Computed values

MACE-MPA-0 (machine-learned potential) gives Ca2ZrPdO6 [Fm-3m, cubic] an E_form of -2.37 eV per atom.

rSCAN predicts that AuTaCl6 [R-3, rhombohedral] (remark: doubtful: it includes the strain energy of another functional's geometry) has an E_form of -1.15 eV per atom.